Computed values

When S substituting for Cu at the coincidence interface of Al-terminated θ-CuAl2(001) with Ti(0001) (one solute atom per 1.08 nm², matched at 3:15 surface cells, rotated by 15°, Ti strained by 0.1% and -3.6%) is calculated with r2SCAN meta-GGA (remark: not checked against measurements; an idealized interface, with no sites tried inside the Ti; the partner has distorted; the host has moments that may be an artifact; the interface was relaxed in a higher electronic state; the conductor would break within itself first; the fracture surfaces are metastable), the free-surface segregation energy from its most stable form, off the lattice sites beside an empty Cu site, in bulk CuAl2 (negative if bound) (solute on the CuAl2 fracture surface) is -2.40 eV.